| Formula | System | Method | Remark | Work function change upon coating (vacuum level shift, no band bending) [eV] |
|---|---|---|---|---|
| clean TiO2 anatase (101) | ordered monolayer of the amine C4H11N (R-NH2 → RNH2*, R = butyl), 3.45 molecules per nm², 2 per cell | optB88-vdW on rev-vdW-DF2 geometries | this kind of calculation missed its lab check; such changes were mostly too negative | -2.18 |